Simulation summary

## BaCd(SeO3)2 in Pnma
r2SCAN shifted to the HSE06 gap results
RI at 589 nm (along a): 1.89
refractive index for 589 nm light polarised parallel to the b-axis: 1.92
refractive index at 589 nm for light polarized along c: 1.87

## C₁₂H₁₄N₂O₃S in P1̄, no. 2
r2SCAN+rVV10 shifted to the HSE06 gap results
refractive index for 589 nm light polarised at an angle of 23° to the a-axis: 1.57
n(589 nm) at 38° from c: 1.81
n (λ = 589 nm, E at 43° to b): 1.93

## NiS₂C₂N₂ in C2/m, no. 12
r2SCAN+rVV10 shifted to the HSE06 gap results
refractive index at 589 nm nearly normal to the ab plane: 1.96
refractive index for 589 nm light polarised parallel to the b-axis: 2.09
refractive index for 589 nm light polarised at an angle of 3° to the a-axis: 2.67

## Li₂CrVP₄O₁₄ in P1, no. 1
r2SCAN+U shifted to the HSE06 gap results
n (λ = 589 nm, E at 32° to b): 1.66
n(589 nm) at 26° from c: 1.68
refractive index for 589 nm light polarised at an angle of 17° to the a-axis: 1.70

## GaCo₂YSr₂O₇ in Ima2, no. 46
r2SCAN+U shifted to the HSE06 gap results
RI at 589 nm (along a): 2.00
refractive index for 589 nm light polarised parallel to the b-axis: 2.02
refractive index at 589 nm for light polarized along c: 2.02

## PtCeBr₆ in C2/m, no. 12
r2SCAN+rVV10 shifted to the HSE06 gap results
refractive index for 589 nm light polarised parallel to the b-axis: 2.26
refractive index for 589 nm light polarised at an angle of 16° to the a-axis: 2.52
n(589 nm) at 27° from c: 3.19

## (CH3NH3)2NaRuBr6 in C2/m
r2SCAN+rVV10 shifted to the HSE06 gap results
refractive index at 589 nm for light polarized along c: 1.93
RI at 589 nm (along a): 2.12
refractive index for 589 nm light polarised parallel to the b-axis: 2.22

## Zn₂MgO₃ in Imm2, no. 44
r2SCAN shifted to the HSE06 gap results
RI at 589 nm (along a): 1.89
refractive index for 589 nm light polarised parallel to the b-axis: 1.88
refractive index at 589 nm for light polarized along c: 1.87

## PaScS₄ in C2/m, no. 12
r2SCAN+rVV10 shifted to the HSE06 gap results
refractive index at 589 nm nearly normal to the bc plane: 2.40
refractive index for 589 nm light polarised parallel to the b-axis: 2.82
n(589 nm) at 4° from c: 2.91

## Lu2O2(CO3) in Cmcm
r2SCAN shifted to the HSE06 gap results
RI at 589 nm (along a): 1.82
refractive index for 589 nm light polarised parallel to the b-axis: 1.92
refractive index at 589 nm for light polarized along c: 1.91

## CdBi₂O₆ in P321, no. 150
r2SCAN shifted to the HSE06 gap results
ordinary refractive index at 589 nm: 2.58
refractive index at 589 nm for light polarized along c: 2.39

## InSeBr in C2/m, no. 12
r2SCAN+rVV10 shifted to the HSE06 gap results
refractive index for 589 nm light polarised at an angle of 6° to the a-axis: 2.41
refractive index for 589 nm light polarised parallel to the b-axis: 2.44
refractive index at 589 nm nearly normal to the ab plane: 2.46

## KAtF₂ in R3̄m, no. 166
r2SCAN shifted to the HSE06 gap + SOC results
ordinary refractive index at 589 nm: 1.70
refractive index at 589 nm for light polarized along c: 1.77

## Li2MoCl6 in R-3
r2SCAN+U+rVV10 shifted to the HSE06 gap results
ordinary refractive index at 589 nm: 2.07
refractive index at 589 nm for light polarized along c: 2.11

## Pb2SCl2 in P-3m1
r2SCAN shifted to the HSE06 gap + SOC results
ordinary refractive index at 589 nm: 3.03
refractive index at 589 nm for light polarized along c: 2.79

## OsOCl₃ in P4₂/mnm, no. 136
r2SCAN+rVV10 shifted to the HSE06 gap results
ordinary refractive index at 589 nm: 2.60
refractive index at 589 nm for light polarized along c: 12.04

## PuSr₃N₄ in Fmm2, no. 42
r2SCAN shifted to the HSE06 gap results
RI at 589 nm (along a): 2.64
refractive index for 589 nm light polarised parallel to the b-axis: 2.92
refractive index at 589 nm for light polarized along c: 2.97

## Bi₂BaO₄ in C2/m, no. 12
r2SCAN+rVV10 shifted to the HSE06 gap results
refractive index for 589 nm light polarised at an angle of 27° to the a-axis: 2.20
n(589 nm) at 29° from c: 2.23
refractive index for 589 nm light polarised parallel to the b-axis: 2.32

## RuLuO₄ in P2₁/c, no. 14
r2SCAN shifted to the HSE06 gap results
refractive index for 589 nm light polarised at an angle of 12° to the a-axis: 3.28
refractive index for 589 nm light polarised parallel to the b-axis: 3.66
n(589 nm) at 20° from c: 3.69

## MgSb₂Se₄ in Cmc2₁, no. 36
r2SCAN+rVV10 shifted to the HSE06 gap results
RI at 589 nm (along a): 4.44
refractive index for 589 nm light polarised parallel to the b-axis: 3.91
refractive index at 589 nm for light polarized along c: 3.71

## Ti₃La₆S₁₄ in P3, no. 143
r2SCAN shifted to the HSE06 gap results
ordinary refractive index at 589 nm: 2.53
refractive index at 589 nm for light polarized along c: 2.71

## ZrThSr₂N₄ in P2/m, no. 10
r2SCAN shifted to the HSE06 gap results
n(589 nm) at 17° from c: 2.84
refractive index for 589 nm light polarised at an angle of 36° to the a-axis: 2.92
refractive index for 589 nm light polarised parallel to the b-axis: 3.13

## UH₂Te in Pmmn, no. 59
r2SCAN shifted to the HSE06 gap results
RI at 589 nm (along a): 3.71
refractive index for 589 nm light polarised parallel to the b-axis: 3.51
refractive index at 589 nm for light polarized along c: 3.86

## CdPb₂Br₆ in P3̄, no. 147
r2SCAN+rVV10 shifted to the HSE06 gap results
ordinary refractive index at 589 nm: 2.31
refractive index at 589 nm for light polarized along c: 2.21

## PdAgCs₂Br₅ in P4/mmm, no. 123
r2SCAN+rVV10 shifted to the HSE06 gap results
ordinary refractive index at 589 nm: 2.70
refractive index at 589 nm for light polarized along c: 2.00

## C₁₈H₁₀Cl₂N₂O₂ in P1̄, no. 2
r2SCAN+rVV10 shifted to the HSE06 gap results
refractive index for 589 nm light polarised at an angle of 24° to the a-axis: 1.65
n (λ = 589 nm, E at 44° to b): 2.24
n(589 nm) at 30° from c: 3.90

## Li6FeCl8 in I4/mmm
r2SCAN+U shifted to the HSE06 gap results
ordinary refractive index at 589 nm: 1.76
refractive index at 589 nm for light polarized along c: 1.75

## Tl4Sc3NpTe8 in R-3m
r2SCAN+rVV10 shifted to the HSE06 gap results
ordinary refractive index at 589 nm: 3.46
refractive index at 589 nm for light polarized along c: 4.02

## BaCuCrS3 in Cmcm
r2SCAN shifted to the HSE06 gap results
RI at 589 nm (along a): 3.17
refractive index for 589 nm light polarised parallel to the b-axis: 2.60
refractive index at 589 nm for light polarized along c: 2.99

## CuFrO₂ in Cmcm, no. 63
r2SCAN shifted to the HSE06 gap results
RI at 589 nm (along a): 1.65
refractive index for 589 nm light polarised parallel to the b-axis: 1.99
refractive index at 589 nm for light polarized along c: 2.22

## IrAgK₂Br₆ in R3̄, no. 148
r2SCAN+rVV10 shifted to the HSE06 gap results
ordinary refractive index at 589 nm: 2.37
refractive index at 589 nm for light polarized along c: 2.36

## K2LiPS4 in Fddd
r2SCAN+rVV10 shifted to the HSE06 gap results
RI at 589 nm (along a): 1.99
refractive index for 589 nm light polarised parallel to the b-axis: 1.99
refractive index at 589 nm for light polarized along c: 1.97